Calculated properties

* amorphous Al2O3 surface bearing 7.2 OH groups per nm², reaction [C6H5O]* + MoO2Cl2 → Cl* + [C6H5O]MoO2Cl at a full inhibitor layer of phenol (bound by phenol + OH* → C6H5O* + H2O; 3.6 per nm²), less one molecule per cell,, in-plane cell area 1.11 nm², pressure of the gas 10 Pa: transition-state theory on optB88-vdW//r2SCAN+rVV10 (remark: not checked against measurements; from a constrained structure, not a true saddle; one patch of a glass that a learned potential made; the slab has a lower form; the top may be a constrained point on the way into the layer; with estimated vibrations) log10 of the net rate per site in s⁻¹ at 250 °C, ignoring competing reactions -0.8, log10 of the net rate per site in s⁻¹ at 400 °C, ignoring competing reactions -0.1, log10 of the net rate per site in s⁻¹ at 550 °C, ignoring competing reactions -0.1
* amorphous HfO2 with 6.7 OH per nm², reaction [C6H13S]* + HfCp(NMe2)3 → NMe2* + [C6H13S]Hf(C5H5)(NMe2)2 (HfCp(NMe2)3 = (cyclopentadienyl)tris(dimethylamido)hafnium) at a full inhibitor layer of hexanethiol (bound by HexSH + OH* → C6H13S* + H2O; 4.2 per nm²), 1.19 nm² cell, gas at 10 Pa: transition-state theory on ωB97M-V//r2SCAN+rVV10 (remark: not checked against measurements; a higher saddle may lie on the way; from a constrained structure, not a true saddle; in the adsorbed product the ligand only bridges to the surface; one patch of a glass that a learned potential made; other bonds change too; the separated products may be too high; with estimated vibrations) log10 of the net rate per site in s⁻¹ at 150 °C, ignoring competing reactions -29.8, log10 of the net rate per site in s⁻¹ at 250 °C, ignoring competing reactions -25.4, log10 of the net rate per site in s⁻¹ at 350 °C, ignoring competing reactions -22.5
* methylated amorphous SiO2 (a model of SiOCH), with 2.8 Si-CH3 and 1.4 OH per nm², carrying the product of O-H* + Ru(EtCp)2 → O-Ru(EtCp)* + EtCpH, reaction Ru(EtCp)* + H2 → RuH* + EtCpH, in-plane cell area 1.45 nm², pressure of the gas 10 Pa: transition-state theory on ωB97M-V//r2SCAN+rVV10 (remark: not checked against measurements; a lower path may exist; a spin crossing wasn't calculated; one patch of a glass that a learned potential made; the precursor's own reaction is doubtful; the product can fall back, so it assumes a further step that takes 1 s; the slab may have a lower form) log10 of the net rate per site in s⁻¹ at 150 °C, ignoring competing reactions -27.9, log10 of the net rate per site in s⁻¹ at 250 °C, ignoring competing reactions -20.9, log10 of the net rate per site in s⁻¹ at 350 °C, ignoring competing reactions -16.2, log10 of the net rate per site in s⁻¹ at 450 °C, ignoring competing reactions -12.8
* amorphous Si3N4 with 4.3 NH2 and 4.3 NH per nm², reaction N-H* + Hf(OiPr)4 → N-Hf(OiPr)3* + iPrOH (Hf(OiPr)4 = tetraisopropoxohafnium) at a full inhibitor layer of acetylacetone (enol) (bound by Hacac + NH2* → C5H7O2* + NH3; 3.4 per nm²), less one molecule per cell,, 1.16 nm² cell, gas at 10 Pa: transition-state theory on rev-vdW-DF2//r2SCAN+rVV10 (remark: not checked against measurements; crowded by its periodic images; from a constrained structure, not a true saddle; its edge-sharing tetrahedra may be unusually reactive; one patch of a glass that a learned potential made; the slab has a lower form; with estimated vibrations) log10 of the net rate per site in s⁻¹ at 150 °C, ignoring competing reactions -28.0, log10 of the net rate per site in s⁻¹ at 250 °C, ignoring competing reactions -23.9, log10 of the net rate per site in s⁻¹ at 350 °C, ignoring competing reactions -21.0
* bare molybdenum(110), reaction Mo(CO)6 → Mo(CO)6* (between the inhibitors) at a full inhibitor layer of (dimethylamino)trimethylsilane (bound by SiMe3(NMe2) → SiC5H14N* + ½ H2; 2.0 per nm²), in-plane cell area 1.54 nm², pressure of the gas 10 Pa: transition-state theory on r2SCAN+rVV10 (remark: not checked against measurements; from a constrained structure, not a true saddle; its electronic state is in doubt; other bonds change too; the inhibitors move aside, over an unknown barrier; the top may be a constrained point on the way into the layer; with estimated vibrations) log10 of the net rate per site in s⁻¹ at 150 °C, ignoring competing reactions -4.9, log10 of the net rate per site in s⁻¹ at 250 °C, ignoring competing reactions -4.3, log10 of the net rate per site in s⁻¹ at 350 °C, ignoring competing reactions -3.9
* bare tungsten(110), reaction Mo(CO)6 → Mo(CO)5* + CO* at a full inhibitor layer of 3-hexyne (bound by hexyne → C6H9* + ½ H2; 3.4 per nm²), in-plane cell area 1.48 nm², pressure of the gas 10 Pa: transition-state theory on optB88-vdW//r2SCAN+rVV10 (remark: not checked against measurements; a structure isn't fully relaxed; from a constrained structure, not a true saddle; other bonds change too; the product can fall back, so it assumes a further step that takes 1 s; with estimated vibrations) log10 of the net rate per site in s⁻¹ at 150 °C, ignoring competing reactions -28.3, log10 of the net rate per site in s⁻¹ at 250 °C, ignoring competing reactions -23.5, log10 of the net rate per site in s⁻¹ at 350 °C, ignoring competing reactions -21.4
* clean (001) surface of C54-type TiSi2, reaction [C4H10O3P]H* + Hf(NMe2)4 → [C4H10O3P]Hf(NMe2)3* + HNMe2 (Hf(NMe2)4 = tetrakis(dimethylamido)hafnium) at a full inhibitor layer of butylphosphonic acid (bound by BuPO3H2 → PC4H10O3* + H*; 3.8 per nm²), in-plane cell area 1.57 nm², pressure of the gas 10 Pa: transition-state theory on rev-vdW-DF2//r2SCAN+rVV10 (remark: not checked against measurements; from a constrained structure, not a true saddle; other bonds change too; the slab has a lower form; the top may be a constrained point on the way into the layer; with estimated vibrations) log10 of the net rate per site in s⁻¹ at 150 °C, ignoring competing reactions -3.2, log10 of the net rate per site in s⁻¹ at 250 °C, ignoring competing reactions -3.9, log10 of the net rate per site in s⁻¹ at 350 °C, ignoring competing reactions -4.3
* bare (100) face of TiN, reaction MoF6 → MoF5* + F*, in-plane cell area 1.16 nm², pressure of the gas 10 Pa: transition-state theory on rev-vdW-DF2//r2SCAN+rVV10 (remark: this method missed its lab check on sticking probabilities; a structure isn't fully relaxed; the path was followed in a higher electronic state) log10 of the net rate per site in s⁻¹ at 150 °C, ignoring competing reactions 4.2, log10 of the net rate per site in s⁻¹ at 250 °C, ignoring competing reactions 4.2, log10 of the net rate per site in s⁻¹ at 350 °C, ignoring competing reactions 4.2, log10 of the net rate per site in s⁻¹ at 450 °C, ignoring competing reactions 4.1
* bare ruthenium(0001), reaction Ta(NtBu)(NMe2)3 → C10H26N4Ta* + H* (by C-H scission; Ta(NtBu)(NMe2)3 = (tert-butylimido)tris(dimethylamido)tantalum) at a full inhibitor layer of (dimethylamino)trimethylsilane (bound by SiMe3(NMe2) → SiC5H14N* + ½ H2; 1.9 per nm²), in-plane cell area 1.57 nm², pressure of the gas 10 Pa: transition-state theory on rev-vdW-DF2//r2SCAN+rVV10 (remark: not checked against measurements; an unconfirmed saddle; assumes that the H is carried off; the inhibitors move aside, over an unknown barrier; with estimated vibrations) log10 of the net rate per site in s⁻¹ at 150 °C, ignoring competing reactions -16.0, log10 of the net rate per site in s⁻¹ at 250 °C, ignoring competing reactions -14.3, log10 of the net rate per site in s⁻¹ at 350 °C, ignoring competing reactions -13.2
* bare copper(111), reaction C4H10N* + H2O → BuNH2 + OH* at a full inhibitor layer of butylamine (bound by BuNH2 → C4H10N* + ½ H2; 6.1 per nm²), in-plane cell area 1.48 nm², pressure of the gas 10 Pa: transition-state theory on r2SCAN+rVV10 (remark: this method missed its lab check on layers' densities and losses; an unconfirmed saddle; with estimated vibrations) log10 of the net rate per site in s⁻¹ at 150 °C, ignoring competing reactions -1.1, log10 of the net rate per site in s⁻¹ at 250 °C, ignoring competing reactions -0.3, log10 of the net rate per site in s⁻¹ at 350 °C, ignoring competing reactions 0.3, log10 of the net rate per site in s⁻¹ at 450 °C, ignoring competing reactions 0.8
* amorphous Ta2O5 surface bearing 4.7 OH groups per nm², reaction C6H6N* + H2 → aniline + H* at a full inhibitor layer of aniline (bound by aniline + OH* → C6H6N* + H2O; 3.9 per nm²), in-plane cell area 1.27 nm², pressure of the gas 10 Pa: transition-state theory on ωB97M-V//r2SCAN+rVV10 (remark: r2SCAN+rVV10 missed its lab check on layers' densities and losses; one patch of a glass that a learned potential made; the loss may only thin the layer; the slab has a lower form) log10 of the net rate per site in s⁻¹ at 150 °C, ignoring competing reactions -15.2, log10 of the net rate per site in s⁻¹ at 250 °C, ignoring competing reactions -11.8, log10 of the net rate per site in s⁻¹ at 350 °C, ignoring competing reactions -9.5, log10 of the net rate per site in s⁻¹ at 450 °C, ignoring competing reactions -7.8
* Si(100)-(2×1):H with one H per dimer atom, reaction HfCp2Me2 → Hf(C5H5)2Me* + Me* (opening one of the surface's Si-Si bonds; HfCp2Me2 = bis(cyclopentadienyl)dimethylhafnium), in-plane cell area 1.18 nm², pressure of the gas 10 Pa: transition-state theory on HSE06-D3(BJ)//r2SCAN+rVV10 (remark: r2SCAN+rVV10 missed its lab check on sticking probabilities; a lower path may exist; with estimated vibrations) log10 of the net rate per site in s⁻¹ at 150 °C, ignoring competing reactions -19.7, log10 of the net rate per site in s⁻¹ at 250 °C, ignoring competing reactions -16.4, log10 of the net rate per site in s⁻¹ at 350 °C, ignoring competing reactions -14.1, log10 of the net rate per site in s⁻¹ at 450 °C, ignoring competing reactions -12.5
* amorphous TiO2 with 4.1 OH per nm², reaction O-H* + Ru(tmm)(CO)3 → O-Ru(CO)3(tmm·H)* (Ru(tmm)(CO)3 = tricarbonyl(trimethylenemethane)ruthenium) at a full inhibitor layer of butanethiol (bound by BuSH + OH* → C4H9S* + H2O; 2.7 per nm²), less one molecule per cell,, 1.46 nm² cell, gas at 10 Pa: transition-state theory on HSE06-D3(BJ)//r2SCAN+rVV10 (remark: not checked against measurements; one patch of a glass that a learned potential made; the product can fall back, so it assumes a further step that takes 1 s; with estimated vibrations) log10 of the net rate per site in s⁻¹ at 150 °C, ignoring competing reactions -5.4, log10 of the net rate per site in s⁻¹ at 250 °C, ignoring competing reactions -6.3, log10 of the net rate per site in s⁻¹ at 350 °C, ignoring competing reactions -7.5
* hydroxylated monoclinic ZrO2(-111), with 4.5 bridging OH per nm², reaction O-H* + MoO2Cl2 → O-MoO2Cl* + HCl at a full inhibitor layer of butanal (bound by butanal + H* → C4H9O*; 3.0 per nm²), 1.33 nm² cell, gas at 10 Pa: transition-state theory on optB88-vdW//r2SCAN+rVV10 (remark: not checked against measurements; a lower path may exist; from a constrained structure, not a true saddle; other bonds change too; the top may be a constrained point on the way into the layer; with estimated vibrations) log10 of the net rate per site in s⁻¹ at 250 °C, ignoring competing reactions 1.8, log10 of the net rate per site in s⁻¹ at 400 °C, ignoring competing reactions 1.0, log10 of the net rate per site in s⁻¹ at 550 °C, ignoring competing reactions 0.6
* Ge(100)-(2×1):H with one H per dimer atom, reaction Ge-H* + SiMe3(NMe2) → Ge-NMe2* + SiHMe3 (SiMe3(NMe2) = (dimethylamino)trimethylsilane), in-plane cell area 1.28 nm², pressure of the gas 10 Pa: transition-state theory on optB88-vdW//r2SCAN+rVV10 (remark: r2SCAN+rVV10 missed its lab check on sticking probabilities; with estimated vibrations) log10 of the net rate per site in s⁻¹ at 150 °C, ignoring competing reactions -14.6, log10 of the net rate per site in s⁻¹ at 250 °C, ignoring competing reactions -12.2, log10 of the net rate per site in s⁻¹ at 350 °C, ignoring competing reactions -10.5, log10 of the net rate per site in s⁻¹ at 450 °C, ignoring competing reactions -9.3
* bare tetragonal W2N(001), of the β-Mo2N type, reaction MoO2Cl2 → MoO2Cl* + Cl*, in-plane cell area 1.46 nm², pressure of the gas 10 Pa: transition-state theory on rev-vdW-DF2//r2SCAN+rVV10 (remark: this method missed its lab check on sticking probabilities; a lower path may exist; its electronic state is in doubt; the product can fall back, so it assumes a further step that takes 1 s; the product is barely a minimum; the slab has a lower form) log10 of the net rate per site in s⁻¹ at 150 °C, ignoring competing reactions -4.5, log10 of the net rate per site in s⁻¹ at 250 °C, ignoring competing reactions -3.5, log10 of the net rate per site in s⁻¹ at 350 °C, ignoring competing reactions -2.8, log10 of the net rate per site in s⁻¹ at 450 °C, ignoring competing reactions -2.4